Relaxed structures from a DFT study of Co on Nb's site at the 1/2⟨111⟩ screw dislocation in Nb (Im-3m)

They can include metastable forms and reference structures, such as a clean host or a free molecule. Learned potentials proposed many of the starting structures, and made any amorphous part.

The defect in the dipole's cell (CoNb404), relaxed in PBEsol with the first 222 atoms held:
405
Lattice="20.0833 -20.8592 1.4861 20.0833 20.8592 -1.4861 0 0 8.5031" pbc="T T T"
Nb 20.99 17.399 -1.175
Nb 11.526 10.426 -0.655
Nb 15.645 8.146 -0.403
Nb 15.648 12.7 -0.422
Nb 19.699 5.807 -0.261
Nb 19.711 10.424 -0.332
Nb 19.703 15.042 -0.294
Nb 15.62 3.591 -0.241
Nb 19.57 1.177 -0.067
Nb 6.013 5.881 -0.106
Nb 19.572 19.676 -0.13
Nb 15.473 -1.025 0.122
Nb 10.142 3.651 0.221
Nb 10.147 8.156 0.206
Nb 27.484 -3.616 0.392
Nb 4.822 -1.022 0.353
Nb 14.277 5.873 0.534
Nb 14.278 10.423 0.451
Nb 18.362 8.129 0.621
Nb 18.365 12.718 0.604
Nb 22.359 15.099 0.624
Nb 8.775 1.329 0.714
Nb 4.669 3.598 0.686
Nb 18.322 17.317 0.713
Nb 31.622 -5.887 0.841
Nb 18.316 3.533 0.764
Nb 22.243 1.089 0.862
Nb 14.212 1.311 0.86
Nb 18.139 -1.093 1.017
Nb 8.76 5.883 1.038
Nb 22.065 -3.538 1.114
Nb 35.714 -3.602 1.193
Nb 3.562 -3.392 1.203
Nb 7.447 -1.036 1.178
Nb 22.019 -8.134 1.258
Nb 26.105 -5.878 1.344
Nb 12.903 8.155 1.34
Nb 12.908 12.694 1.323
Nb 26.103 -10.428 1.428
Nb 3.401 1.272 1.47
Nb 12.898 3.611 1.486
Nb 17.011 10.423 1.508
Nb 17.003 5.857 1.586
Nb 21.047 12.747 1.558
Nb 17.01 14.989 1.551
Nb 30.235 -8.16 1.673
Nb 30.24 -3.655 1.658
Nb 10.145 -1.034 1.655
Nb 20.987 3.453 1.705
Nb 20.99 17.399 1.659
Nb 16.892 1.268 1.823
Nb 7.389 3.617 1.793
Nb 20.811 -1.182 1.946
Nb 20.809 -19.681 2.008
Nb 34.369 -5.885 1.985
Nb 20.682 -5.812 2.14
Nb 24.762 -3.595 2.12
Nb 12.847 -1.041 2.131
Nb 11.53 5.879 2.225
Nb 11.526 10.426 2.18
Nb 24.733 -12.705 2.3
Nb 24.736 -8.151 2.282
Nb 2.158 -1.094 2.29
Nb 6.077 1.315 2.434
Nb 15.645 8.146 2.431
Nb 15.648 12.7 2.413
Nb 28.855 -10.43 2.534
Nb 28.852 -5.884 2.488
Nb 19.711 10.424 2.502
Nb 19.703 15.042 2.541
Nb 11.511 1.324 2.578
Nb 15.62 3.591 2.593
Nb 19.699 5.807 2.573
Nb 6.013 5.881 2.729
Nb 19.572 19.676 2.705
Nb 19.57 1.177 2.767
Nb 32.993 -3.622 2.92
Nb 23.49 -1.273 2.89
Nb 19.394 -3.457 3.008
Nb 15.473 -1.025 2.956
Nb 10.147 8.156 3.04
Nb 23.378 -5.862 3.127
Nb 10.142 3.651 3.055
Nb 23.371 -14.994 3.162
Nb 23.37 -10.428 3.205
Nb 27.484 -3.616 3.227
Nb 4.822 -1.022 3.187
Nb 14.278 10.423 3.285
Nb 27.473 -12.699 3.39
Nb 27.478 -8.159 3.373
Nb 14.277 5.873 3.369
Nb 18.365 12.718 3.439
Nb 8.775 1.329 3.548
Nb 4.669 3.598 3.52
Nb 18.362 8.129 3.456
Nb 22.359 15.099 3.459
Nb 18.322 17.317 3.547
Nb 18.316 3.533 3.599
Nb 31.622 -5.887 3.676
Nb 22.243 1.089 3.696
Nb 14.212 1.311 3.694
Nb 22.065 -3.538 3.949
Nb 18.139 -1.093 3.851
Nb 8.76 5.883 3.872
Nb 22.059 -17.322 4
Nb 35.714 -3.602 4.027
Nb 3.562 -3.392 4.038
Nb 7.447 -1.036 4.012
Nb 22.019 -8.134 4.092
Nb 26.105 -5.878 4.179
Nb 12.903 8.155 4.175
Nb 12.908 12.694 4.157
Nb 26.103 -10.428 4.262
Nb 3.401 1.272 4.305
Nb 12.898 3.611 4.321
Nb 17.011 10.423 4.342
Nb 17.003 5.857 4.421
Nb 21.047 12.747 4.392
Nb 17.01 14.989 4.386
Nb 30.235 -8.16 4.508
Nb 30.24 -3.655 4.492
Nb 10.145 -1.034 4.489
Nb 20.987 3.453 4.539
Nb 20.99 17.399 4.494
Nb 7.389 3.617 4.627
Nb 16.892 1.268 4.657
Nb 20.809 -19.681 4.843
Nb 34.369 -5.885 4.819
Nb 20.811 -1.182 4.78
Nb 20.682 -5.812 4.975
Nb 24.762 -3.596 4.954
Nb 12.847 -1.041 4.966
Nb 11.526 10.426 5.014
Nb 24.733 -12.705 5.135
Nb 24.736 -8.151 5.116
Nb 2.158 -1.094 5.124
Nb 11.53 5.879 5.059
Nb 15.648 12.7 5.247
Nb 28.852 -5.884 5.322
Nb 6.077 1.315 5.268
Nb 15.645 8.146 5.265
Nb 19.711 10.424 5.336
Nb 28.855 -10.43 5.368
Nb 11.511 1.324 5.412
Nb 15.62 3.591 5.428
Nb 19.699 5.807 5.407
Nb 19.703 15.042 5.375
Nb 19.572 19.676 5.539
Nb 19.57 1.177 5.602
Nb 6.013 5.881 5.563
Nb 23.49 -1.273 5.725
Nb 32.993 -3.622 5.755
Nb 19.394 -3.457 5.843
Nb 15.473 -1.025 5.79
Nb 10.142 3.651 5.89
Nb 10.147 8.156 5.874
Nb 23.371 -14.994 5.996
Nb 23.37 -10.427 6.039
Nb 23.378 -5.862 5.961
Nb 4.822 -1.022 6.022
Nb 27.484 -3.616 6.061
Nb 14.278 10.423 6.12
Nb 27.473 -12.699 6.225
Nb 27.478 -8.159 6.207
Nb 14.277 5.873 6.203
Nb 18.362 8.129 6.29
Nb 18.365 12.718 6.273
Nb 22.359 15.099 6.293
Nb 8.775 1.329 6.382
Nb 18.316 3.533 6.433
Nb 4.669 3.598 6.355
Nb 18.322 17.317 6.382
Nb 31.622 -5.887 6.51
Nb 22.243 1.089 6.53
Nb 14.212 1.311 6.529
Nb 18.139 -1.093 6.686
Nb 8.76 5.883 6.706
Nb 22.059 -17.322 6.834
Nb 22.065 -3.538 6.783
Nb 7.447 -1.036 6.847
Nb 22.019 -8.134 6.926
Nb 35.714 -3.602 6.861
Nb 3.562 -3.392 6.872
Nb 26.105 -5.878 7.013
Nb 12.903 8.155 7.009
Nb 12.908 12.694 6.991
Nb 26.103 -10.428 7.097
Nb 3.401 1.272 7.139
Nb 12.898 3.611 7.155
Nb 17.011 10.423 7.177
Nb 21.047 12.747 7.226
Nb 17.01 14.989 7.22
Nb 30.235 -8.16 7.342
Nb 30.24 -3.655 7.327
Nb 10.145 -1.034 7.324
Nb 17.003 5.857 7.255
Nb 20.987 3.453 7.373
Nb 16.892 1.268 7.491
Nb 7.389 3.617 7.461
Nb 20.811 -1.182 7.614
Nb 20.809 -19.681 7.677
Nb 34.369 -5.885 7.653
Nb 20.682 -5.812 7.809
Nb 24.762 -3.595 7.789
Nb 12.847 -1.041 7.8
Nb 11.53 5.879 7.894
Nb 24.733 -12.705 7.969
Nb 24.736 -8.151 7.951
Nb 2.158 -1.094 7.958
Nb 6.077 1.315 8.103
Nb 28.855 -10.43 8.202
Nb 28.852 -5.884 8.157
Nb 11.511 1.324 8.247
Nb 32.993 -3.622 8.589
Nb 23.49 -1.273 8.559
Nb 19.394 -3.457 8.677
Nb 23.371 -14.994 8.831
Nb 23.378 -5.862 8.795
Nb 23.37 -10.427 8.874
Nb 27.478 -8.159 9.042
Nb 27.473 -12.699 9.059
Nb 22.059 -17.322 9.669
Nb 27.633 10.413 -0.604
Nb 23.689 8.081 -0.387
Nb 23.695 12.771 -0.399
Nb 34.165 3.397 -0.147
Nb 30.239 1.047 0.228
Nb 30.265 5.795 0.182
Nb 36.977 -1.272 0.409
Nb 26.326 8.073 0.417
Nb 26.318 12.776 0.422
Nb 11.457 -8.114 0.645
Nb 11.462 -3.396 0.558
Nb 26.301 3.376 0.579
Nb 22.36 5.752 0.648
Nb 22.375 10.427 0.58
Nb 32.933 1.055 0.706
Nb 36.812 3.399 0.684
Nb 7.542 -5.737 0.914
Nb 26.172 -1.312 1.018
Nb 32.837 5.757 0.958
Nb 18.021 -5.762 1.226
Nb 31.606 -1.323 1.169
Nb 28.934 8.08 1.215
Nb 18.018 -15.097 1.269
Nb 22.017 -12.723 1.279
Nb 18.005 -10.436 1.307
Nb 14.085 -3.379 1.294
Nb 28.924 3.396 1.317
Nb 14.061 -8.106 1.438
Nb 25.01 10.423 1.425
Nb 14.013 -12.786 1.452
Nb 35.555 1.028 1.529
Nb 25.001 5.728 1.489
Nb 24.995 15.13 1.473
Nb 21.048 8.103 1.57
Nb 10.18 -10.497 1.655
Nb 10.149 -5.756 1.673
Nb 24.912 1.024 1.755
Nb 31.547 3.419 1.941
Nb 31.541 8.08 1.945
Nb 6.209 -3.373 2.031
Nb 16.735 -3.396 2.119
Nb 28.875 -1.324 2.132
Nb 20.678 -15.047 2.178
Nb 20.67 -10.429 2.216
Nb 27.634 10.416 2.227
Nb 16.689 -12.776 2.287
Nb 16.683 -8.097 2.265
Nb 34.301 -1.312 2.28
Nb 27.635 5.735 2.278
Nb 12.76 -5.748 2.421
Nb 38.22 1.093 2.425
Nb 23.692 8.081 2.444
Nb 23.696 12.772 2.435
Nb 12.755 -10.465 2.466
Nb 27.542 1.043 2.577
Nb 23.65 3.388 2.588
Nb 8.844 -8.099 2.701
Nb 34.174 3.38 2.696
Nb 8.834 -3.388 2.768
Nb 30.243 5.761 3.044
Nb 19.388 -17.401 3.059
Nb 19.333 -8.11 3.145
Nb 30.241 1.05 3.059
Nb 15.378 -15.113 3.247
Nb 19.332 -12.752 3.166
Nb 15.386 -5.735 3.213
Nb 36.978 -1.274 3.242
Nb 15.366 -10.452 3.284
Nb 26.303 8.072 3.268
Nb 26.318 12.772 3.258
Nb 11.461 -3.394 3.393
Nb 26.302 3.379 3.414
Nb 22.373 10.427 3.412
Nb 11.452 -8.123 3.472
Nb 32.93 1.052 3.541
Nb 36.813 3.399 3.517
Nb 22.357 5.753 3.48
Nb 7.54 -5.734 3.751
Nb 32.838 5.749 3.799
Nb 26.172 -1.313 3.852
Nb 31.607 -1.322 4.003
Nb 18.022 -15.102 4.101
Nb 22.016 -12.723 4.112
Nb 18.009 -10.431 4.139
Nb 18.021 -5.761 4.06
Nb 14.086 -3.379 4.127
Nb 28.922 3.395 4.146
Nb 28.944 8.08 4.057
Nb 14.051 -12.787 4.301
Nb 14.071 -8.087 4.283
Nb 24.99 5.723 4.325
Nb 25.001 10.426 4.262
Nb 24.996 15.128 4.308
Nb 35.555 1.026 4.364
Nb 21.045 8.103 4.405
Nb 10.158 -10.459 4.517
Nb 10.151 -5.755 4.503
Nb 24.913 1.025 4.589
Nb 31.555 3.418 4.789
Nb 6.209 -3.372 4.865
Nb 31.54 8.079 4.908
Nb 20.677 -15.047 5.014
Nb 16.736 -3.393 4.953
Nb 28.875 -1.32 4.967
Nb 16.697 -12.775 5.118
Nb 20.67 -10.428 5.053
Nb 16.684 -8.095 5.098
Nb 34.301 -1.315 5.115
Nb 27.632 5.746 5.121
Nb 27.631 10.405 5.07
Nb 12.756 -10.46 5.307
Nb 12.759 -5.743 5.258
Nb 38.221 1.091 5.26
Nb 23.692 8.081 5.279
Nb 23.694 12.77 5.271
Nb 27.54 1.047 5.412
Nb 23.648 3.39 5.423
Nb 8.842 -8.095 5.531
Nb 34.174 3.381 5.525
Nb 8.834 -3.391 5.604
Nb 19.386 -17.403 5.894
Nb 30.237 1.052 5.895
Nb 30.243 5.77 5.887
Nb 19.33 -12.752 6.002
Nb 19.331 -8.107 5.98
Nb 15.385 -5.733 6.047
Nb 15.375 -15.123 6.092
Nb 15.363 -10.443 6.127
Nb 36.978 -1.273 6.076
Nb 26.312 8.072 6.099
Nb 26.32 12.772 6.091
Nb 11.463 -3.395 6.227
Nb 26.302 3.38 6.247
Nb 22.373 10.426 6.25
Nb 11.463 -8.122 6.321
Nb 22.358 5.753 6.318
Nb 32.933 1.049 6.372
Nb 36.814 3.394 6.351
Nb 7.54 -5.735 6.585
Nb 26.172 -1.311 6.686
Nb 32.821 5.782 6.661
Nb 31.606 -1.323 6.837
Nb 18.014 -15.098 6.937
Nb 22.012 -12.723 6.947
Nb 18.021 -5.759 6.896
Nb 28.982 8.081 6.905
Nb 18 -10.434 6.975
Nb 14.087 -3.376 6.963
Nb 28.931 3.412 6.987
Nb 14.059 -12.787 7.145
Nb 14.07 -8.09 7.113
Nb 25.007 10.421 7.094
Nb 24.996 15.128 7.143
Nb 35.554 1.028 7.201
Nb 24.996 5.728 7.158
Nb 21.043 8.103 7.237
Nb 10.149 -5.76 7.34
Nb 10.159 -10.465 7.357
Nb 24.912 1.026 7.424
Nb 31.551 3.408 7.616
Nb 6.21 -3.374 7.699
Co 31.542 8.078 7.676
Nb 20.676 -15.048 7.847
Nb 16.735 -3.395 7.787
Nb 28.874 -1.322 7.801
Nb 20.667 -10.428 7.886
Nb 16.684 -8.091 7.933
Nb 34.3 -1.313 7.949
Nb 27.636 5.737 7.95
Nb 16.673 -12.776 7.969
Nb 12.761 -5.744 8.089
Nb 38.22 1.093 8.094
Nb 12.734 -10.496 8.169
Nb 27.542 1.048 8.243
Nb 23.648 3.39 8.258
Nb 8.852 -8.114 8.375
Nb 8.835 -3.39 8.437
Nb 19.387 -17.401 8.728
Nb 19.334 -12.752 8.832
Nb 19.332 -8.11 8.814
Nb 15.376 -15.122 8.922
Nb 15.384 -5.737 8.885
Nb 15.365 -10.444 8.958

The defect in the dipole's cell (CoNb404), relaxed in PBEsol with the first 222 atoms held:
405
Lattice="20.0833 -20.8592 1.4861 20.0833 20.8592 -1.4861 0 0 8.5031" pbc="T T T"
Nb 20.99 17.399 -1.175
Nb 11.526 10.426 -0.655
Nb 15.645 8.146 -0.403
Nb 15.648 12.7 -0.422
Nb 23.69 12.772 -0.394
Nb 19.711 10.424 -0.332
Nb 19.703 15.042 -0.294
Nb 15.62 3.591 -0.241
Nb 6.013 5.881 -0.106
Nb 19.572 19.676 -0.13
Nb 15.473 -1.025 0.122
Nb 10.142 3.651 0.221
Nb 10.147 8.156 0.206
Nb 4.822 -1.022 0.353
Nb 26.31 12.783 0.428
Nb 14.277 5.873 0.534
Nb 14.278 10.423 0.451
Nb 11.457 -8.085 0.644
Nb 11.462 -3.385 0.558
Nb 18.362 8.129 0.621
Nb 18.365 12.718 0.604
Nb 22.359 15.099 0.624
Nb 8.775 1.329 0.714
Nb 4.669 3.598 0.686
Nb 18.322 17.317 0.713
Nb 7.535 -5.726 0.917
Nb 14.212 1.311 0.86
Nb 8.76 5.883 1.038
Nb 18.024 -5.757 1.225
Nb 3.562 -3.392 1.203
Nb 7.447 -1.036 1.178
Nb 18.022 -15.104 1.255
Nb 22.016 -12.722 1.275
Nb 18.009 -10.43 1.293
Nb 14.088 -3.372 1.294
Nb 12.903 8.155 1.34
Nb 26.103 -10.428 1.428
Nb 14.072 -8.076 1.438
Nb 3.401 1.272 1.47
Nb 12.898 3.611 1.486
Nb 17.011 10.423 1.508
Nb 24.991 15.132 1.475
Nb 17.003 5.857 1.586
Nb 21.047 12.747 1.558
Nb 17.01 14.989 1.551
Nb 10.148 -5.739 1.67
Nb 10.145 -1.034 1.655
Nb 20.99 17.399 1.659
Nb 7.389 3.617 1.793
Nb 20.809 -19.681 2.008
Nb 6.207 -3.37 2.03
Nb 16.736 -3.391 2.119
Nb 12.847 -1.041 2.131
Nb 20.678 -15.047 2.173
Nb 20.67 -10.429 2.211
Nb 11.53 5.879 2.225
Nb 11.526 10.426 2.18
Nb 16.691 -12.777 2.273
Nb 24.733 -12.705 2.3
Nb 16.692 -8.084 2.259
Nb 2.158 -1.094 2.29
Nb 12.761 -5.727 2.421
Nb 6.077 1.315 2.434
Nb 15.645 8.146 2.431
Nb 15.648 12.7 2.413
Nb 23.69 12.772 2.44
Nb 28.855 -10.43 2.534
Nb 19.711 10.424 2.502
Nb 19.703 15.042 2.541
Nb 11.511 1.324 2.578
Nb 15.62 3.591 2.593
Nb 8.84 -8.084 2.707
Nb 6.013 5.881 2.729
Nb 19.572 19.676 2.705
Nb 8.831 -3.384 2.768
Nb 15.473 -1.025 2.956
Nb 10.147 8.156 3.04
Nb 19.392 -17.403 3.054
Nb 19.336 -8.107 3.14
Nb 10.142 3.651 3.055
Nb 23.371 -14.994 3.162
Nb 19.334 -12.752 3.156
Nb 23.37 -10.428 3.205
Nb 15.388 -5.726 3.211
Nb 4.822 -1.022 3.187
Nb 15.38 -10.431 3.275
Nb 14.278 10.423 3.285
Nb 26.31 12.783 3.262
Nb 27.473 -12.699 3.39
Nb 11.462 -3.385 3.392
Nb 14.277 5.873 3.369
Nb 18.365 12.718 3.439
Nb 11.457 -8.085 3.478
Nb 8.775 1.329 3.548
Nb 4.669 3.598 3.52
Nb 18.362 8.129 3.456
Nb 22.359 15.099 3.459
Nb 18.322 17.317 3.547
Nb 14.212 1.311 3.694
Nb 7.535 -5.726 3.752
Nb 8.76 5.883 3.872
Nb 22.059 -17.322 4
Nb 3.562 -3.392 4.038
Nb 7.447 -1.036 4.012
Nb 18.022 -15.104 4.089
Nb 22.016 -12.722 4.109
Nb 18.009 -10.43 4.128
Nb 18.024 -5.757 4.059
Nb 14.088 -3.372 4.128
Nb 12.903 8.155 4.175
Nb 26.103 -10.428 4.262
Nb 14.072 -8.076 4.272
Nb 3.401 1.272 4.305
Nb 12.898 3.611 4.321
Nb 17.011 10.423 4.342
Nb 24.991 15.132 4.309
Nb 17.003 5.857 4.421
Nb 21.047 12.747 4.392
Nb 17.01 14.989 4.386
Nb 10.148 -5.739 4.504
Nb 10.145 -1.034 4.489
Nb 20.99 17.399 4.494
Nb 7.389 3.617 4.627
Nb 20.809 -19.681 4.843
Nb 6.207 -3.37 4.864
Nb 20.678 -15.047 5.007
Nb 20.67 -10.429 5.046
Nb 16.736 -3.391 4.953
Nb 12.847 -1.041 4.966
Nb 11.526 10.426 5.014
Nb 16.691 -12.777 5.107
Nb 24.733 -12.705 5.135
Nb 16.692 -8.084 5.093
Nb 2.158 -1.094 5.124
Nb 11.53 5.879 5.059
Nb 15.648 12.7 5.247
Nb 12.761 -5.727 5.255
Nb 6.077 1.315 5.268
Nb 15.645 8.146 5.265
Nb 19.711 10.424 5.336
Nb 23.69 12.772 5.275
Nb 28.855 -10.43 5.368
Nb 11.511 1.324 5.412
Nb 15.62 3.591 5.428
Nb 19.703 15.042 5.375
Nb 8.84 -8.084 5.541
Nb 19.572 19.676 5.539
Nb 8.831 -3.384 5.602
Nb 6.013 5.881 5.563
Nb 15.473 -1.025 5.79
Nb 19.392 -17.404 5.888
Nb 10.142 3.651 5.89
Nb 10.147 8.156 5.874
Nb 23.371 -14.994 5.996
Nb 19.334 -12.752 5.99
Nb 23.37 -10.427 6.039
Nb 19.336 -8.107 5.975
Nb 15.388 -5.726 6.045
Nb 4.822 -1.022 6.022
Nb 15.38 -10.431 6.11
Nb 14.278 10.423 6.12
Nb 26.31 12.783 6.096
Nb 27.473 -12.699 6.225
Nb 11.462 -3.385 6.226
Nb 14.277 5.873 6.203
Nb 11.457 -8.085 6.313
Nb 18.362 8.129 6.29
Nb 18.365 12.718 6.273
Nb 22.359 15.099 6.293
Nb 8.775 1.329 6.382
Nb 4.669 3.598 6.355
Nb 18.322 17.317 6.382
Nb 14.212 1.311 6.529
Nb 7.535 -5.726 6.586
Nb 8.76 5.883 6.706
Nb 22.059 -17.322 6.834
Nb 7.447 -1.036 6.847
Nb 18.022 -15.104 6.923
Nb 22.016 -12.722 6.943
Nb 18.024 -5.757 6.894
Nb 3.562 -3.392 6.872
Nb 18.009 -10.43 6.962
Nb 14.088 -3.372 6.962
Nb 12.903 8.155 7.009
Nb 26.103 -10.428 7.097
Nb 14.072 -8.075 7.106
Nb 3.401 1.272 7.139
Nb 24.991 15.132 7.143
Nb 12.898 3.611 7.155
Nb 17.011 10.423 7.177
Nb 21.047 12.747 7.226
Nb 17.01 14.989 7.22
Nb 10.148 -5.739 7.339
Nb 10.145 -1.034 7.324
Nb 17.003 5.857 7.255
Nb 7.389 3.617 7.461
Nb 20.809 -19.681 7.677
Nb 6.207 -3.37 7.699
Nb 20.678 -15.047 7.841
Nb 16.736 -3.391 7.787
Nb 12.847 -1.041 7.8
Nb 16.691 -12.777 7.942
Nb 20.67 -10.429 7.88
Nb 16.692 -8.084 7.927
Nb 11.53 5.879 7.894
Nb 24.733 -12.705 7.969
Nb 2.158 -1.094 7.958
Nb 12.761 -5.727 8.089
Nb 6.077 1.315 8.103
Nb 28.855 -10.43 8.202
Nb 11.511 1.324 8.247
Nb 8.84 -8.084 8.375
Nb 8.831 -3.384 8.437
Nb 19.392 -17.403 8.723
Nb 23.371 -14.994 8.831
Nb 19.334 -12.752 8.824
Nb 19.336 -8.107 8.809
Nb 15.38 -10.431 8.944
Nb 23.37 -10.427 8.874
Nb 15.388 -5.726 8.88
Nb 27.473 -12.699 9.059
Nb 22.059 -17.322 9.669
Nb 27.618 10.421 -0.594
Nb 23.691 8.076 -0.383
Nb 19.701 5.805 -0.263
Nb 34.156 3.353 -0.159
Nb 19.573 1.175 -0.068
Nb 30.097 1.034 0.142
Nb 30.211 5.7 0.193
Nb 27.488 -3.57 0.417
Nb 36.975 -1.273 0.408
Nb 26.31 8.064 0.443
Nb 26.302 3.335 0.565
Nb 22.373 10.425 0.587
Nb 32.893 1.023 0.679
Nb 36.814 3.386 0.672
Nb 22.359 5.75 0.653
Nb 31.617 -5.883 0.848
Nb 18.318 3.531 0.762
Nb 22.255 1.089 0.85
Nb 26.2 -1.245 1.023
Nb 18.142 -1.097 1.015
Nb 32.828 5.7 0.952
Nb 22.078 -3.532 1.121
Nb 35.71 -3.599 1.192
Nb 31.589 -1.302 1.162
Nb 28.926 8.059 1.23
Nb 22.023 -8.13 1.261
Nb 28.883 3.348 1.297
Nb 12.906 12.697 1.324
Nb 14.066 -12.798 1.446
Nb 26.107 -5.857 1.354
Nb 25.004 10.424 1.438
Nb 35.548 1.018 1.52
Nb 24.991 5.716 1.501
Nb 21.045 8.101 1.572
Nb 10.148 -10.439 1.679
Nb 30.23 -8.158 1.676
Nb 30.256 -3.664 1.68
Nb 20.993 3.449 1.699
Nb 24.908 1.037 1.758
Nb 16.894 1.266 1.821
Nb 20.823 -1.18 1.944
Nb 31.517 3.349 1.913
Nb 34.366 -5.882 1.985
Nb 31.538 8.065 1.999
Nb 20.688 -5.811 2.144
Nb 24.772 -3.576 2.136
Nb 27.618 10.42 2.241
Nb 24.74 -8.143 2.287
Nb 28.92 -1.405 2.254
Nb 34.303 -1.316 2.275
Nb 27.611 5.688 2.282
Nb 38.222 1.09 2.422
Nb 12.762 -10.44 2.469
Nb 28.849 -5.878 2.502
Nb 27.563 0.998 2.462
Nb 23.691 8.076 2.455
Nb 23.661 3.382 2.592
Nb 19.701 5.805 2.571
Nb 34.168 3.356 2.671
Nb 19.574 1.175 2.764
Nb 32.997 -3.622 2.924
Nb 23.516 -1.259 2.889
Nb 19.403 -3.458 3.008
Nb 30.238 1.008 2.977
Nb 30.225 5.717 3.036
Nb 23.386 -5.85 3.135
Nb 15.382 -15.144 3.233
Nb 36.984 -1.275 3.241
Nb 27.484 -3.607 3.262
Nb 26.31 8.064 3.274
Nb 27.478 -8.153 3.378
Nb 26.303 3.339 3.411
Nb 22.373 10.425 3.42
Nb 32.926 1.022 3.513
Nb 36.821 3.388 3.506
Nb 22.359 5.748 3.487
Nb 18.317 3.531 3.595
Nb 31.622 -5.89 3.689
Nb 22.246 1.086 3.695
Nb 18.142 -1.096 3.848
Nb 32.836 5.704 3.786
Nb 26.2 -1.277 3.879
Nb 35.711 -3.602 4.028
Nb 22.079 -3.525 3.952
Nb 31.63 -1.343 4.009
Nb 22.023 -8.13 4.096
Nb 28.902 3.338 4.13
Nb 28.921 8.063 4.065
Nb 26.113 -5.859 4.191
Nb 12.906 12.697 4.16
Nb 14.067 -12.797 4.28
Nb 35.562 1.018 4.35
Nb 24.995 5.72 4.331
Nb 25.004 10.424 4.273
Nb 21.046 8.101 4.408
Nb 10.149 -10.441 4.513
Nb 30.232 -8.161 4.513
Nb 30.245 -3.645 4.519
Nb 20.99 3.45 4.533
Nb 24.941 1.03 4.597
Nb 16.892 1.267 4.655
Nb 31.542 3.377 4.75
Nb 34.37 -5.89 4.822
Nb 20.818 -1.181 4.778
Nb 31.537 8.067 4.834
Nb 20.69 -5.808 4.979
Nb 24.773 -3.575 4.964
Nb 24.741 -8.141 5.124
Nb 28.894 -1.322 5.06
Nb 34.307 -1.324 5.114
Nb 27.621 5.696 5.125
Nb 27.62 10.419 5.075
Nb 12.763 -10.437 5.303
Nb 28.854 -5.873 5.338
Nb 38.221 1.089 5.258
Nb 23.69 8.077 5.288
Nb 23.656 3.374 5.424
Nb 19.7 5.804 5.406
Nb 27.581 1.03 5.528
Nb 34.169 3.362 5.506
Nb 19.574 1.175 5.597
Nb 23.518 -1.245 5.734
Nb 32.989 -3.623 5.765
Nb 19.402 -3.456 5.842
Nb 30.324 1.027 5.786
Nb 30.225 5.719 5.864
Nb 23.39 -5.848 5.97
Nb 15.385 -15.141 6.07
Nb 27.494 -3.57 6.097
Nb 36.976 -1.276 6.078
Nb 26.31 8.06 6.109
Nb 27.479 -8.148 6.214
Nb 26.282 3.363 6.248
Nb 32.948 1.022 6.349
Nb 36.816 3.39 6.343
Nb 22.361 5.747 6.323
Nb 22.374 10.424 6.255
Nb 18.317 3.532 6.431
Nb 31.616 -5.878 6.519
Nb 22.247 1.09 6.525
Nb 32.833 5.709 6.623
Nb 26.183 -1.258 6.713
Nb 18.142 -1.095 6.684
Nb 22.086 -3.528 6.788
Nb 22.025 -8.127 6.93
Nb 35.709 -3.603 6.864
Nb 31.574 -1.33 6.858
Nb 28.925 8.067 6.896
Nb 26.113 -5.847 7.025
Nb 28.875 3.325 6.986
Nb 12.906 12.696 6.993
Nb 14.068 -12.795 7.117
Nb 25.005 10.425 7.107
Nb 35.554 1.019 7.19
Nb 24.996 5.709 7.176
Nb 21.046 8.101 7.241
Nb 10.15 -10.438 7.348
Nb 30.232 -8.154 7.347
Nb 30.226 -3.616 7.35
Nb 24.942 1.035 7.442
Nb 20.988 3.449 7.367
Nb 16.892 1.267 7.488
Nb 20.817 -1.182 7.609
Nb 31.515 3.357 7.591
Nb 34.364 -5.883 7.655
Nb 31.535 8.066 7.672
Nb 20.689 -5.808 7.813
Nb 24.782 -3.551 7.807
Nb 28.801 -1.203 7.894
Nb 24.742 -8.139 7.957
Nb 34.289 -1.317 7.953
Nb 27.61 5.707 7.957
Nb 12.764 -10.437 8.137
Nb 38.221 1.09 8.092
Nb 28.851 -5.861 8.168
Co 27.376 1.142 8.25
Nb 23.651 3.383 8.259
Nb 32.983 -3.609 8.59
Nb 23.5 -1.252 8.561
Nb 19.4 -3.457 8.677
Nb 23.387 -5.847 8.801
Nb 15.383 -15.141 8.905
Nb 27.477 -8.151 9.045
